Computed values

aqueous conversion of [Cu(C5H8NO2)(H2O)] (distorted T-shaped, singlet, ligand bound by 1 amine N and 1 carboxyl O) to [Cu(C5H8NO2)(H2O)3] (seesaw, singlet, ligand bound by 1 amine N), balanced by liquid water; ligand, in any protonation state: L-prolinate by PBE0-D3(BJ)/SMD//B3LYP-D4 with no outer waters (remark: not checked against measurements) -> standard Gibbs energy change at 25 °C 30.7 kJ mol⁻¹
aqueous conversion of [Ga(C2H8N2)2(H2O)2]³⁺ (octahedral, singlet, ligand bound by 4 amine N) to [Ga(C2H9N2)2(OH)2(H2O)]³⁺ (trigonal bipyramidal, singlet, ligand bound by 2 amine N, protonated at amine N ×2), balanced by liquid water; ligand, in any protonation state: ethylenediamine by PBE0-D3(BJ)/SMD//B3LYP-D4 with no outer waters (remark: not checked against measurements) -> standard Gibbs energy change at 25 °C 26.7 kJ mol⁻¹